First-principles data

GGA-PBE run on L12 Fe3Pt [Pm-3m], at 3 GPa (remark: without LO-TO splitting) finished: highest optical phonon frequency at Γ = 280 cm^-1
LDA run on In2NP [R3m] finished: density of electronic states g(E) within roughly 0.2 eV on either side of the Fermi level = 0.127 states/eV per atom
GGA-PBE run on MnN [I-4m2] finished: a-axis lattice constant = 3.034 Å, cell parameter along the c axis = 4.322 Å, D_calc = 5.754 g cm⁻³, average distance from each atom to its closest neighbor = 1.863 Å
vdW-DF-cx run on ordered Si0.5Ge2.5N4 [Pm], +1.5% [001] uniaxial strain, lateral dimensions fixed finished: calculated direct band gap = 2.341 eV
PET-OMAD-S (machine-learned potential) run on LiZn2O3 [C2/c], -0.8% uniaxial strain along [010] finished: V/N = 9 Å³ per atom
WC run on FeZnTe2 [P-4m2] finished: magnetic moment = 0.0 μ_B/atom
GGA-PBEsol run on orthorhombic ZnGeN2 [Pna2_1] (remark: doubtful) finished: enthalpy of formation = -0.3 eV/atom
GGA-PBEsol run on SrCo2ZrO6 [P4/mmm], at 3 GPa finished: a-axis lattice constant = 3.631 Å, cell parameter along the c axis = 7.495 Å, D_calc = 6.598 g cm⁻³, average distance from each atom to its closest neighbor = 1.978 Å, minimum distance from O to its nearest neighbors = 1.847 Å, maximum first-shell bond length around oxygen = 1.874 Å